DFT results

Crystal	Symmetry	System	Method	Adsorption energy of intact CH4 (r²SCAN) [eV]
B2 Co2 Pr1	I4/mmm	(001) surface plane	r2SCAN meta-GGA	-0.12